DFT results

When RhPtAl2 in I4/mmm is calculated with RPA@r2SCAN, the E_f is -1.04 eV per atom.
We ran DFT (r2SCAN) on ScNaS2 in R-3m and found that its computed lowest direct band-gap energy E_dir is 1.793 eV.
When MnGe in P6/mmm is calculated with DFT-LDA, the mean atomic volume is 14.1 Å³ per atom.
We ran SevenNet-0 (machine-learned potential) on PdNi3Si4 in Amm2 (+1% biaxial strain in the (100) plane) and found that its mean atomic volume is 12.4 Å³ per atom.
We ran r2SCAN+D3(BJ) on HfSn2S5Se in Cm (-3% uniaxial strain along [001]) and found that its longest S bond length in the first coordination shell is 2.616 Å and its avg. transverse strain εT is 0.888 %.
When RhSi2 in Fm-3m is calculated with SCAN, the mean atomic volume is 14.9 Å³ per atom.
When Fe3Si in Fm-3m is calculated with LDA (VWN), the magnetization M is 1.21 Bohr magnetons per atom. As measured, it has a saturation moment per atom of 1.15 μB (D0_3, polycrystal, 300 K, MPMS magnetometry).
We ran TM on NbNiSn in F-43m and found that its density of states N(E) averaged over approximately EF ± 0.2 eV is 1.142 states/eV per atom and its ⟨vF⟩ is 2.420 10⁵ m/s.